{"compound": "Σ75 (7-51)[11-2] symmetric tilt grain boundary in fcc Au", "method": "r2SCAN meta-GGA", "remark": "may include another fault beside the boundary; a lower structure may exist; may depend on the cell's size; the boundary is a wide layer", "shortest Au–Au interatomic distance [Å]": 2.76}